Computed values

1. Ca3Cu2S2F4 (space group R-3m): optB86b-vdW density 3.86 g/cm³, energy above competing phases 26 meV/atom
2. rhombohedral Ag5BrF4 (space group R-3m, rhombohedral): r²SCAN+rVV10 density 7.75 g/cm³, energy above competing phases -6 meV/atom, cohesive energy 3.11 eV/atom, states at Fermi level 0.02 per eV per atom
3. LiCaCu2P2 (space group P-3m1): r2SCAN density 4.27 g/cm³, cohesive energy 3.78 eV/atom, states at Fermi level 0.43 per eV per atom
4. tetragonal GePoO4 (space group I41/amd, tetragonal): r2SCAN density 7.19 g/cm³, energy above competing phases 36 meV/atom, cohesive energy 4.32 eV/atom